Task: estimate the harmonic transition-state theory on RPBE//rev-vdW-DF2 result for the reaction AlH2I* → AlHI* + H* on Al-terminated γ-TiAl(110) (remark: a bond is so stretched that an adsorbate may be little more than its pieces).
Answer: log10(k$_f$/s⁻¹) at 200 °C 11.7, log10(k$_f$/s⁻¹) at 300 °C 11.9 and log10(k$_f$/s⁻¹) at 400 °C 12.0

Q: What does r2SCAN give for the recoil ejection of Br from the surface of (100) silicon substrate, originally bare with buckled dimers in a p(2×2) pattern, that has taken up 6.8 × 10¹⁴ Br atoms cm⁻² (kick along the outward normal to the Br atom, which has 1 Br-Si bond to the surface and is outermost, 1.18 nm² cell at 0 K) (remark: on a coarse k-mesh that may miss the band edges)?
A: The theoretical pre-recoil slab bandgap is 1.52 eV.

Task: estimate the r2SCAN ΔSCF on r2SCAN+rVV10 geometries result for a C atom (in C4H13NSi2; bonded to 3 H and Si; one of 4 alike) of reacted SiMe3(NHSiMe3) (split into C4H13NSi2 (on Ir) and 2 × CH3 (on Ir)) on adsorbate-free Ir(111) (coverage 0.98 per nm²) (remark: not checked against measurements; other products may be lower; a charge-transfer final state, so the main line may lie higher).
Answer: core-level C 1s binding-energy shift (relative to C bonded to 3 H and Si in gaseous SiMe3(NHSiMe3), after adding the adsorbate-free surface's work function) -0.02 eV and final-state (screening) part of the C 1s shift (relative to C bonded to 3 H and Si in gaseous SiMe3(NHSiMe3), after adding the adsorbate-free surface's work function) -1.82 eV

Task: estimate the optB88-vdW//r2SCAN+rVV10 result for the reaction Mo(CO)6 → Mo(CO)5* + CO* on clean (110)-oriented NiAl surface (0.92 nm² cell) (remark: not checked against measurements).
Answer: E(adsorbed products) − E(separated reactants), with the surface annealed -1.48 eV

Q: What does HISS + transition-state theory with r2SCAN prefactors give for interstitial hydrogen in amorphous indium gallium zinc oxide (In:Ga:Zn = 5:1:3) (168-atom sample no. 3) (remark: a learned potential made the glass; the activation energy is too high, to judge by measurements)?
A: The E$_a$ of defect diffusion in charge state +1, 100–400 °C is 1.35 eV and the log D$_0$ (base 10, D$_0$ in cm²/s) from the Arrhenius relation D = D$_0$ exp(-E$_a$/kT), q = +1, 100 to 400 °C is -1.9.

Task: estimate the r2SCAN result for an O atom (bonded to 2 In, 1 Ga and 1 Zn; 3.30 Å from the defect) at interstitial H (charge +1; as a hydroxyl; nearest metals Zn at 2.5 Å, In at 2.7 Å, Zn at 2.7 Å, In at 2.8 Å and Zn at 2.8 Å) in amorphous multicomponent oxide with In, Ga and Zn cations in a mole ratio of 3:1:1 (remark: not checked against measurements; a learned potential made the glass; without the cell's charged background, about 0.2 eV higher per unit of positive charge; with the core hole its sign may differ).
Answer: O 1s binding energy shift without final-state effects, relative to the O average in the defect-free film 0.36 eV and O 1s binding energy shift in the initial-state approximation, relative to the same atom without the defect 0.10 eV

Task: estimate the HSE06 ΔSCF on r2SCAN geometries result for an In atom (with a share of the trapped electrons; neighbours O at 2.12, 2.16, 2.29 and 2.34 Å; nearest metal In at 2.75 Å; 3.36 Å from the defect) at interstitial H (charge -1; as a hydroxyl; nearest metals Zn at 2.4 Å, Ga at 2.4 Å, Zn at 2.5 Å, In at 2.7 Å and In at 2.8 Å) in InGaZnO$_4$ (amorphous) (remark: not checked against measurements; a learned potential made the glass; metals trap two of the electrons, and in HSE06 such forms are almost never as stable as charge +1; without the cell's charged background, about 0.2 eV higher per unit of positive charge).
Answer: ΔE$_B$(In 3d) with respect to the pristine-film In average -0.47 eV

Q: What does r2SCAN+rVV10 give for polar orthorhombic (Pca21) Hf0.5Zr0.5O2 with Mg on 6.25% of the cation sites and compensating vacancies on 3.12% of the O sites ((001) film at 0% biaxial strain, one quasi-random Hf15Zr15Mg2O62 cell) (remark: not checked against measurements)?
A: The ⟨ε^S⟩, static relative permittivity is 23.3, the static relative permittivity ε$_r$ along the film normal at constant strain is 26.3, the mean high-frequency relative permittivity is 4.75, the static k value along the long a-axis at fixed strain is 19.7, the low-frequency dielectric constant along [010], clamped cell is 23.9 and the ε$_{33}$^S (static, polar axis c) is 26.3.

Task: estimate the transition-state theory on ωB97M(2)//PBE0-D3(BJ) result for the gas-phase reaction SeF2 + NH3 → SeF(NH2) + HF (remark: not checked against measurements; the barrier from the reactants' complex may be much higher).
Answer: log10(k′/s⁻¹), with k′ the pseudo-first-order rate constant at 100 Pa co-reactant and 200 °C -8.9, log10(k′/s⁻¹), with k′ the pseudo-first-order rate constant at 100 Pa co-reactant and 300 °C -6.9 and log10(k′/s⁻¹), with k′ the pseudo-first-order rate constant at 100 Pa co-reactant and 400 °C -5.5

Task: estimate the harmonic transition-state theory on optB88-vdW//rev-vdW-DF2 result for the surface reaction AlH(CH$_3$)$_2$Cl(ads) + Rh(PF$_3$)$_2$(ads) → Al(CH$_3$)$_2$Cl(ads) + RhH(PF$_3$)$_2$(ads) on Al/Rh-terminated RhAl(110) (remark: the same calculation in rev-vdW-DF2 missed its lab check on barriers; a bond is so stretched that an adsorbate may be little more than its pieces; the barrier may be far too high, as the path may not begin at the reactant's lowest pose; only an estimate, as no saddle converged).
Answer: log10 of the forward rate constant in s⁻¹ at 200 °C, per site at unit coverages -3.7, log10 of the forward rate constant in s⁻¹ at 300 °C, per site at unit coverages -1.0 and log10 of the forward rate constant in s⁻¹ at 400 °C, per site at unit coverages 0.9

Q: What does transition-state theory with Eckart tunneling on PW6B95-D3(BJ)//ωB97X-D3(BJ) give for the gas-phase reaction Si(CH3)3(NHSi(CH3)3) + Si(OH)(OSiH3)3 → Si(CH3)3(OSi(OSiH3)3) + Si(CH3)3(NH2) (second reactant: a molecular model of a lone silanol; surface modeled: silica) (remark: not checked against measurements)?
A: The log₁₀ of the rate coefficient in cm³ molecule⁻¹ s⁻¹ at 100 °C in the high-pressure limit is -25.9, the log₁₀ of the rate coefficient in cm³ molecule⁻¹ s⁻¹ at 200 °C in the high-pressure limit is -24.4, the log₁₀ of the rate coefficient in cm³ molecule⁻¹ s⁻¹ at 300 °C in the high-pressure limit is -23.4 and the log₁₀ of the rate coefficient in cm³ molecule⁻¹ s⁻¹ at 400 °C in the high-pressure limit is -22.7.

Task: estimate the r2SCAN+rVV10 result for chlorine adatom on the clean TiN (100) surface (coverage 0.86 per nm²).
Answer: adsorbate net charge from Bader analysis -0.71 e, Φ(with adsorbate) − Φ(without adsorbate) 0.93 eV and absolute value of the Hirshfeld magnetic moment on the adsorbate 0.00 Bohr magnetons

Task: estimate the optB88-vdW//r2SCAN+rVV10 result for an inhibitor layer of hexamethyldisilazane (bound by SiMe3(NHSiMe3) + H* → SiC3H9* + SiC3H11N) on non-crystalline HfO$_2$ with 6.7 surface OH groups per square nanometer (1.19 nm² cell) (remark: r2SCAN+rVV10 missed its lab check on layers' densities and losses; one patch of a glass that a learned potential made; this layer may not form).
Answer: θ$_{sat}$, until sites run out or further molecules gain over 0.5 eV less than the first 3.3 molecules per nm²

Q: What does HISS give for a Ge dangling bond (backed by two Si and one Ge) with added H near the interface of SiO2 on relaxed Si0.75Ge0.25(001) (0.9 Å into the Si0.75Ge0.25 from interface 1) (remark: one site in one model; a lower structure may be missing; the same calculation in HSE06 missed its lab check)?
A: The E$_{pass}$ (vs. H$_2$ molecules, E$_F$ at Si$_{0.75}$Ge$_{0.25}$ midgap, exothermic if negative) is -1.08 eV.

Task: estimate the PBE0-D3(BJ)//ωB97X-D3(BJ) result for the gas-phase reaction MoF6 + C6H5OH → Mo(OC6H5)F5 + HF (second reactant: a molecular model of a phenolic hydroxyl; surface modeled: an oxidised carbon mask, or a resist) (remark: not checked against measurements).
Answer: enthalpic barrier at 298 K from infinitely separated reactants along the singlet reaction path 50.5 kJ/mol

Q: What does RPBE ΔSCF on r2SCAN+rVV10 geometries give for an N atom (in C2H6N; bonded to 2 C, and to 2 Cu of the surface) of the adsorbed product of the step SiMe3(NMe2) → SiMe3* + NMe2* on bare Cu(100) (coverage 0.99 per nm²) (remark: not checked against measurements; the product may have lower forms)?
A: The N 1s BE shift from N attached to 2 C and one Si in TMSDMA vapor, after addition of the adsorbate-free substrate's work function is -1.52 eV.